According to optB88-vdW//r²SCAN+rVV10, the reaction N-H* + Mo(C6H6)2 → N-Mo(C6H6)(C6H6·H)* on AlN(0001) slab in which three of every four top aluminum atoms carry NH<sub>2</sub> and the fourth carries NH<sub>3</sub> (1.00 nm² cell) (remark: r2SCAN+rVV10 missed its lab check on barriers; a lower path may exist; a structure isn't fully relaxed; the polar slab has an unscreened field) has a saddle-point energy relative to the isolated reactants of 2.65 eV.
At the r2SCAN meta-GGA level, rhodium [Fm-3m] (under a constant hydrostatic tension of 2 GPa, in shear on (111) along [11-2], other stresses relaxed, stress and strain counted from the hydrostatic state) shows a true shear stress at a shear strain of 1.4% of 1.94 GPa, a true shear stress at a shear strain of 3.5% of 4.66 GPa, a true shear stress at a shear strain of 7% of 8.48 GPa, a true shear stress at a shear strain of 10.5% of 11.1 GPa, a true shear stress at a shear strain of 12.2% of 11.8 GPa and a true shear stress at a shear strain of 14% of 12.1 GPa.
At the LAK on r²SCAN geometries level, a Ga atom (neighbours O at 1.83, 1.85, 1.87 and 1.94 Å; nearest metal Zn at 2.78 Å; 4.77 Å from the defect) at an O vacancy (charge +1; the missing O was bonded to 1 Ga and 2 Zn; nearest metals Zn at 1.6 Å, Ga at 2.0 Å, Zn at 2.2 Å, Ga at 3.2 Å and In at 3.6 Å) in amorphous In-Ga-Zn oxide (In:Ga:Zn = 1:4:1) (remark: not checked against measurements; a learned potential made the glass; the isotropic part lacks core polarization; this form is never the stable one in HSE06) shows a Ga-69 isotropic HFCC of 44.4 MHz, a gallium-69 principal hyperfine value of least magnitude of 42.0 MHz, a ⁶⁹Ga hyperfine principal value (intermediate in magnitude) of 42.1 MHz and a principal ⁶⁹Ga HFCC (largest in magnitude) of 49.2 MHz.
At the ωB97M-V/SMD//B3LYP-D4 level, the third intermediate in the aqueous cleavage of the Si-C bond of Si(OH)3-CH2SiH3 (a cluster model of SiC or SiCO) by acid hydrolysis with H3O⁺ (3 further explicit waters, etchant at 1 mol/L, dissociative path; at this point: with the bond broken and nothing in its place) shows a net atomic charge of the silicon centre from intrinsic atomic orbitals of 1.92 e and a partial charge on the leaving carbon from intrinsic atomic orbital analysis of -0.89 e.
According to ωB97M-V//ωB97X-D3(BJ), the gas-phase dissociation GeCl2(SMe2) → GeCl2 + Me2S (remark: not checked against measurements) has an energy required to break the bond at T = 0 K of 0.78 eV.
According to DD-RSH-CAM, interstitial Li in hexagonal La2O3 [P-3m1] (remark: this charge state isn't settled) has a nearest-neighbor Li-O distance (charge state -1) of 2.26 Å.
According to RPBE ΔSCF on r²SCAN+rVV10 geometries, a C atom (in C9H15Pt; bonded to 2 H and C, and to Ir of the surface) of the adsorbed product of the step Pt(MeCp)Me3 → C9H15Pt* + H* (Pt(MeCp)Me3 dissociates at a C-H bond of the ring's methyl) on bare (111)-oriented iridium surface (coverage 0.98 per nm²) (remark: its lab check passed, but had no case like this; the product may have lower forms) has a C 1s core-level binding energy relative to E<sub>F</sub> (calibrated against one experimental peak) of 283.82 eV.
At the one-shot HSE06 on r²SCAN+rVV10 orbitals and geometries level, a freestanding ZrO<sub>2</sub> membrane with (101) faces and 8 cation layers, derived from the polar oIII polymorph (Pca2_1) (polar axis c, at -3% biaxial strain, with 1 × (OH⁻ added on the positive face and H⁺ added on the negative face) per 35 Å² cell) (remark: not checked against measurements) shows a surface energy per unit area (mean of both faces, relative to the equally strained crystal and free H2O at 0 K) of 1.04 J/m², an energy relative to the bulk monoclinic (P21/c) phase without strain and free H2O at 0 K of 418.3 meV per cation and a ΔE<sub>bulk</sub> of the parent crystal at the same strain vs. the strain-free m-phase (P21/c) of 134.3 meV per cation.
At the DD-PBE0 level, interstitial H in amorphous InGaZnO4 (cooled at 270 K/ps) (mean over sites) (remark: a learned potential made the glass; not checked against measurements) shows a conduction band minimum minus the (+1/-1) transition level (hydride centers only at charge -1) of -0.38 eV.
According to HISS, ordinary oxygen site in the vicinity of the interface of amorphous SiO<sub>2</sub> on amorphous InGaZnO<sub>4</sub> (4.2 Å into the amorphous InGaZnO4 from interface 1, total charge +1, reaction: O-H → H on another O, sought towards the channel's middle) (remark: one path at one site in one model; the reactants have a lower arrangement; not checked against measurements) has a forward reaction barrier of 0.40 eV and an energy difference between final and initial states, E<sub>f</sub> − E<sub>i</sub> of -0.05 eV.
At the rev-vdW-DF2//r²SCAN+rVV10 level, the reaction RuO4 → RuO3* + O* at a full inhibitor layer of acetylacetone (enol) (bound by Hacac → C5H7O2* + ½ H2; 3.4 per nm²), less one molecule per cell, on bare TiN(100) slab (1.78 nm² cell) (remark: not checked against measurements; from a constrained structure, not a true saddle; its electronic state is in doubt; other bonds change too) shows a saddle-point energy relative to the isolated reactants of -5.54 eV and a ΔE‡ shift of the TS level by the inhibitor (inhibited − uninhibited, best site on each) of 0.08 eV.
At the r²SCAN+rVV10//rev-vdW-DF2 level, SiH<sub>3</sub> on (CH<sub>3</sub>)<sub>3</sub>CN-precovered Mo(110) (2.9 (CH<sub>3</sub>)<sub>3</sub>CN/nm²) (1.75 nm² cell) (remark: the same calculation in rev-vdW-DF2 missed its lab check on clean surfaces; an adsorbed state may be short-lived; the clean surface's cell may differ in width) shows a weakening of adsorption relative to the clean surface (positive if weaker) of 0.12 eV.